First-principles data

We ran r²SCAN+rVV10 on the reaction La-O + CH3OH → La-OCH3 + H-O of one molecule with one La-O bond in non-crystalline LaAlO₃ (at one 2.33 Å bond picked as typical, with the attacked La bonded to 7 O, and the leaving O to 1 Al and 2 La at angles of 98° and 131° to the bond, with the molecule beside it, before it reacts) (remark: a learned potential made the glass; other bonds change too) and found that its leaving-group distance d(La–O_lg) at the attacked La is 2.39 Å, its La–O distance (attacked atom to the molecule's O) is 2.77 Å, its d(O_molecule–H_transferred) is 1.08 Å and its interatomic distance between the departing O and the migrating H is 2.87 Å.